r²SCAN+rVV10 gives the ligand transfer O* + BF3 → O-BF2* + F*, which hands F to a top Zn atom (originally bonded to 3 O) on bare wurtzite ZnO(10-10) (1.34 nm² cell) (remark: the saddle covers only a later part of the step) a zero-point correction to the transition-state energy (relative to the separated reactants) of 0.01 eV.
r²SCAN+rVV10 gives the reaction Se-Se + H2 → Se-H + H-Se of one molecule with one Se-Se bond in a-As2Se3 (representative site, Se–Se bond 2.36 Å, attacked Se bound to 1 Se and 1 As, leaving Se bound to 1 Se and 1 As at 97° to the bond) (remark: a learned potential made the glass; other bonds change too) a zero-point correction to the transition-state energy (relative to the free gas and the empty glass) of 0.09 eV.
r²SCAN+rVV10 predicts that the reaction O-Co(C5H5)* + H2S → O-Co(SH)* + CpH (co-reactant's ligand exchange; following O-H* + CoCp2 → O-Co(C5H5)* + CpH; the grafted Co is bonded to one O and one OH of the surface) on hydroxylated α-cristobalite SiO2(101) with 4.9 single silanols per nm² (surface cell area 1.63 nm²) (remark: its electronic state is in doubt; the reference surface isn't in its lowest form) has a zero-point correction to the transition-state energy (relative to the separated reactants) of 0.08 eV, a zero-point correction to the adsorption energy before reaction of 0.12 eV and a zero-point correction to the reaction energy (from the separated reactants to the separated products) of 0.09 eV.
r²SCAN+rVV10 gives the ligand transfer F* + SiHCl(CH3)2 → Cl* + SiHF(CH3)2, which hands Cl to a top Y atom (originally bonded to 3 O and 3 F) on fluorinated bixbyite Y2O3(111), with 3.1 F per nm² (1.94 nm² cell) a zero-point correction to the transition-state energy (relative to the separated reactants) of 0.03 eV and a zero-point correction to the reaction energy (from the separated reactants to the separated products) of 0.01 eV.
r²SCAN+rVV10 gives the reaction Al-O + NH3 → Al-NH2 + H-O of one molecule with one Al-O bond in a-Al2SiO5 (attack at Al 4-fold coordinated by O, leaving O 2-fold coordinated by Al with a 169° bond angle, one 1.72 Å bond chosen for low TS and product energies) (remark: a learned potential made the glass; other bonds change too; the attacked bond doesn't fully break) a zero-point correction to the transition-state energy (relative to the free gas and the empty glass) of 0.07 eV and a zero-point correction to the reaction energy (from the free gas and the empty glass) of 0.13 eV.
r²SCAN+rVV10 gives the etch step (*N)2(*NH)Ge(NH2) + HCl(g) → (*N)2(*NH)GeCl + NH3(g) (HCl replacing NH2; Ge in place of the reacting Si atom) on β-Si3N4(0001) surface with 6.0 NH2 groups and 6.0 NH groups per nm² (1.50 nm² supercell) (remark: the saddle covers only a later part of the step) a zero-point correction to the transition-state energy (relative to the separated reactants) of 0.16 eV.
r²SCAN+rVV10 predicts that the reaction Si-Si + HCl → Si-Cl + H-Si of one molecule with one Si-Si bond in silicon-rich hydrogenated amorphous silicon nitride (SiN:H) with 13% H (modelled as Si52N56H16) (at one 2.41 Å bond picked as typical, with the attacked Si bonded to 1 H, 2 N and 1 Si, and the leaving Si to 3 N and 1 Si at angles of 107°, 110° and 111° to the bond) (remark: the glass is a bond-switching model; other bonds change too) has a zero-point correction to the transition-state energy (relative to the free gas and the empty glass) of 0.01 eV.
r²SCAN+rVV10 predicts that the reaction Si-Si + HCl → Si-Cl + H-Si of one molecule with one Si-Si bond in a-Si:H with 10 at.% H (H12Si108 model) (representative site, bond length 2.41 Å, first shell of attacked Si: 4 Si, first shell of leaving Si: 4 Si at 90°, 107°, 118° to the bond) (remark: a learned potential made the glass; other bonds change too; some cells of the glass have a lower form; the highest of 2 saddles) has a zero-point correction to the transition-state energy (relative to the free gas and the empty glass) of -0.07 eV.